Computed values

[HISS] alpha-GaN, Si atom occupying a N lattice site (Si_N), total magnetic moment 2 μB for q = +1 and 1 μB for q = 0 (remark: one charge is never the lowest (negative U); the same atoms are lower as another defect; such values missed their lab check): Franck–Condon energy E_FC in final charge state +1, from the ground-state geometry of initial charge state 0 = 0.57 eV, Huang–Rhys factor for lattice relaxation after the charge-state change 0 → +1, evaluated in charge state +1 = 13, ħω_eff, charge state q = +1, along the +1/0 configuration coordinate = 37 meV, Franck–Condon energy E_FC in final charge state 0, from the ground-state geometry of initial charge state +1 = 0.63 eV, Huang–Rhys factor for lattice relaxation after the charge-state change +1 → 0, evaluated in charge state 0 = 13, ħω_eff, charge state q = 0, along the +1/0 configuration coordinate = 41 meV
[CCSD(T)//ωB97X-D3(BJ)] electron-impact ion-pair formation from gas-phase Se(SiH3)2 producing Se(SiH3)⁻ and SiH3⁺ (remark: not checked against measurements): 0 K thermochemical threshold energy = 8.67 eV
[PBEsol (partly with r2SCAN force constants) + T-matrix and Boltzmann transport] diamond cubic Si (Fd-3m), I on Si's site, charge +1, no free-carrier scattering (remark: the same calculation in r2SCAN missed its lab check on dopants that give free carriers; rough, as its electronic state depends on the k-points): lattice thermal conductivity (LTC) with 1 × 10^17 defects/cm^3 at T = 300 K = 130 W/mK, k_L (300 K, defect conc. 1e18 cm⁻³) = 122 W/mK, phononic thermal conductivity at 300 K with 1 × 10¹⁹ defects per cubic centimetre = 94.3 W/mK, κ_latt(300 K) at a defect concentration of 1×10²⁰ cm⁻³ = 46.5 W/mK
[HSE06 ΔSCF] Si2N2O on Si(001), O atom (bonded to 2 Si at 1.60 to 1.62 Å with an angle of 116°; 2.6 Å from the defect's centre; 4.1 Å into the amorphous Si2N2O from the interface) at a Si dangling bond (backed by two N and one O) with added OH (charge 0; 3.9 Å into the amorphous Si2N2O from the interface) in a stack (remark: atoms' shifts narrowly missed their lab check; one small model of the interface): O 1s chemical shift from the average binding energy in the bulk-like region of the amorphous Si2N2O in the absence of the defect = 0.74 eV
[ωB97X-D3(BJ)] gaseous GaHCl⁻, singlet, anion of: chlorohydridogallium: harmonic frequency ω_1 (of 3 modes, lowest first) = 248 1/cm, harmonic frequency ω_2 (of 3 modes, lowest first) = 598 1/cm, harmonic frequency ω_3 (of 3 modes, lowest first) = 1387 1/cm
[PBE0-D3(BJ)//ωB97X-D3(BJ)] gas-phase dissociation Te(OMe)2 → Te(OMe) + OCH3 (remark: not checked against measurements): D_0 = 2.20 eV
[harmonic transition-state theory on optB88-vdW//rev-vdW-DF2] Ta(CH3OH)(NH2)* → Ta(NH2)* + CH3OH* on the N-terminated ε-TaN(10-11) surface (remark: the same calculation in rev-vdW-DF2 missed its lab check on barriers): lg(k_fwd/s⁻¹) at 200 °C = 6.7, lg(k_fwd/s⁻¹) at 300 °C = 8.0, lg(k_fwd/s⁻¹) at 400 °C = 8.9, log₁₀(k_−1/s⁻¹), reverse step, per site with θ = 1 for each reacting adsorbate, T = 300 °C = 6.8
[PBEsol] perovskite SrTiO3:Ba (3 Ba_Sr per 4 f.u.), lowest arrangement found, (001) film at -1% biaxial strain, space group Pm, pseudocubic axes a ≤ b, single domain at 0 K and fixed strain (remark: the same calculation in r2SCAN+rVV10 missed its lab check; functionals give different space groups; for one orientation of the dopants; the cell is polar, so this may be a frozen ferroelectric's response; r2SCAN+rVV10 missed a lab check of how strain shifts anatase's soft mode; omits the quantum motion that keeps real SrTiO3 non-polar): P_ind normal to the film (E = 1 MV/cm, softer sense) = 3.56 μC/cm2, ESD (1 MV/cm, field normal to film, softer sense) = 1.84 J/cm³
[r2SCAN+rVV10//rev-vdW-DF2] splitting of C2H5* into co-products CH3* and CH2* on the (10-11) face of ruthenium (remark: not checked against measurements): reaction energy for separately adsorbed reactants and products = -0.63 eV
[a collision-limit estimate on r2SCAN-D4//PBE0-D3(BJ)] gas-phase reaction MoO2Cl2(OMe2) → MoO2Cl2 + Me2O (remark: not checked against measurements; at the collision or kT/h limit): log10 of the upper-bound first-order rate constant (s⁻¹) in the high-pressure limit at 200 °C = 13.0
[PBEsol ΔSCF on r2SCAN+rVV10 geometries] dried amorphous SiO2, with strained, exposed Si and 1.4 free OH per nm², C atom (in C2H6Ga; bonded to 3 H and Ga; one of 2 alike) of reacted GaMe3 (split into C2H6Ga (on O) and CH3 (on Si)), coverage 0.69 per nm² (remark: not checked against measurements; one small patch, and a learned potential made the glass; the surface is metastable, as it has a lower form; other products may be lower): ΔBE(C 1s) vs. C bonded to 3 H and Ga in GaMe3(g) = 0.12 eV
[ωB97M-V/C-PCM//B3LYP-D4] aqueous-phase Si–H bond scission by H2O with NH3 assistance in the Si model cluster SiH(SiH3)2-H, 3 additional explicit water molecules, 1 M etchant, associative mechanism (remark: this method missed its lab check; the change with temperature is unreliable): log10 of the reaction rate per bond in 1/s from the Eyring equation at 80 °C with 1 M etchant = -3.4
[transition-state theory on optB88-vdW//r2SCAN+rVV10] a-Al2O3 with a surface OH coverage of 7.2 per nm², reaction [C4H9O3P]H* + MoF6 → [C4H9O3P]MoF5* + HF at a full inhibitor layer of butylphosphonic acid (bound by BuPO3H2 + OH* → PC4H10O3* + H2O; 5.4 per nm²), less one molecule per cell,, lateral cell area 1.11 nm², under 10 Pa of gas (remark: not checked against measurements; from a constrained structure, not a true saddle; one patch of a glass that a learned potential made; the reference layer relaxed to a lower form; the slab has a lower form; with estimated vibrations): activation energy for reaction out of the adsorbed state from the Arrhenius equation at 400 °C = 0.56 eV, log10 of the rate constant from the adsorbed state in s⁻¹ at 400 °C = 5.7, log10 of the reaction probability per impingement at T = 400 °C = -4.1
[HSE06 on r2SCAN geometries] low-density a-InGaZnO4 (ρ = 5.53 g/cm³), In atom (bonded to 5 O; to 6 O without the defect; 2.58 Å from the defect) at an O vacancy holding two H (charge +2; as one H on metal and a hydroxyl; the missing O was bonded to 2 In, 1 Ga and 1 Zn; nearest metals Ga at 1.7 Å, Zn at 2.0 Å, In at 2.6 Å, In at 2.9 Å and Ga at 3.1 Å) (remark: such values missed their lab check, which had only other elements; a learned potential made the glass): ¹¹⁵In quadrupolar coupling constant C_Q = 180 MHz
[RPBE//PBE0-D3(BJ)] gas-phase reaction Al(CH3CH(CH2)CH3)2(acac) → Al(CH3CH(CH2)CH3)(acac) + CH3CH(CH2)CH3, acac: acetylacetonate (remark: not checked against measurements): enthalpy of reaction at 298 K = 255.1 kJ/mol
[transition-state theory on ωB97M(2)//PBE0-D3(BJ)] the gas-phase reaction Ir(MeCp)(CO)2 + H2 → IrH(CO)2 + MeCpH (remark: not checked against measurements; the saddle lies below the separated products; oxidative addition wasn't searched): log10 of the pseudo-first-order rate constant in s⁻¹ at 100 Pa of co-reactant and 200 °C = -15.8, log10 of the pseudo-first-order rate constant in s⁻¹ at 100 Pa of co-reactant and 300 °C = -11.8, log10 of the pseudo-first-order rate constant in s⁻¹ at 100 Pa of co-reactant and 400 °C = -9.5
[r²SCAN] CuAl2 (I4/mcm, #140), unsupported 0.8-nm-thick nanosheet with (100) faces, made, 8 atomic planes, both surfaces truncated at the Al plane 1.09 Å above the next Al plane, ordered array of 3.5 F adatoms per nm² on the upper surface: Fermi-level DOS normalized per conductor atom = 0.316 states/(eV atom)
[transition-state theory on r2SCAN+rVV10] otherwise H-passivated Si(001)-2×1 surface, reaction SiH2Cl2(g) → SiH2Cl* + Cl* (dissociative adsorption; SiH2Cl goes to the Si atom and Cl to the Ge atom) at neighbouring atoms of two dimers in one row (bare Si and bare Ge), in-plane supercell area 2.36 nm² (remark: this method missed its lab check on barriers): log₁₀ of the rate of crossing the barrier from the gas, per free site, in s⁻¹, at p = 1 Torr and T = 400 °C = 2.2, log₁₀ of the rate of crossing the barrier from the gas, per free site, in s⁻¹, at p = 1 Torr and T = 600 °C = 2.0, log₁₀ of the rate of crossing the barrier from the gas, per free site, in s⁻¹, at p = 1 Torr and T = 800 °C = 2.0, log₁₀ of the rate of crossing the barrier from the gas, per free site, in s⁻¹, at p = 1 Torr and T = 1000 °C = 2.0, log₁₀ of the first-order rate constant for reaction from the adsorbed state, in s⁻¹, at 400 °C = 10.4, log₁₀ of the first-order rate constant for reaction from the adsorbed state, in s⁻¹, at 600 °C = 10.7
[HSE06 on r2SCAN+rVV10 geometries] m-phase Hf0.5Zr0.5O2 (P21/c) with a germanium content of 6.25% of all cations, epitaxially strained to the (111) plane of the polar phase at 0% biaxial strain, in its own lowest-energy orientation, single Hf15Zr15Ge2O64 SQS (remark: not checked against measurements; the monoclinic phase is strongly distorted): top of the occupied states relative to that of the polar orthorhombic Pca2_1 film, anion-aligned = -0.12 eV, lowest unoccupied level relative to that of the polar Pca21 film, aligned at the anions = -0.06 eV
[scalar-relativistic MP2] two-atom system of uncharged F and Nb in free space, head-on approach along the lowest potential curve found, at the stated c.m. energy (remark: not checked against measurements): internuclear separation at closest approach for E = 1000 eV = 0.4519 angstrom
[a collision-limit estimate on ωB97M(2)//PBE0-D3(BJ)] gas-phase reaction W(NEt2)6 → W(NEt2)5 + NEt2 (remark: not checked against measurements): log10 of the upper-bound first-order rate constant (s⁻¹) in the high-pressure limit at 200 °C = 0.7, log10 of the upper-bound first-order rate constant (s⁻¹) in the high-pressure limit at 300 °C = 4.5, log10 of the upper-bound first-order rate constant (s⁻¹) in the high-pressure limit at 400 °C = 7.2
[r2SCAN-D4//ωB97X-D3(BJ)] gaseous MoCp2F2⁻, quartet, rearranged, anion of: bis(cyclopentadienyl)difluoromolybdenum: electronic energy of the doublet relative to the quartet = 0.25 eV
[transition-state theory on ωB97M-V//r2SCAN+rVV10] Mo native oxide, modeled as a-MoO3 with 4.1 OH/nm², reaction O-[C3H9Si]* + MoO2Cl2 → O-MoOCl2(O[C3H9Si])* at a full inhibitor layer of (dimethylamino)trimethylsilane (bound by SiMe3(NMe2) + H* → SiC3H9* + C2H7N; 2.7 per nm²), lateral cell area 1.46 nm², under 10 Pa of gas (remark: not checked against measurements; from a constrained structure, not a true saddle; one patch of a glass that a learned potential made; the product can fall back, so it assumes a further step that takes 1 s; with estimated vibrations): log10(r_net / s⁻¹) per site at 250 °C, competing reactions neglected = -11.4, log10(r_net / s⁻¹) per site at 400 °C, competing reactions neglected = -12.0, log10(r_net / s⁻¹) per site at 550 °C, competing reactions neglected = -12.4
[B3LYP-D4/C-PCM with 12 explicit outer waters] aqueous Cl⁻, singlet: mean H-bond count with outer waters (solute as donor) = 0.0, mean number of H-bonds accepted by the solute from the outer waters = 4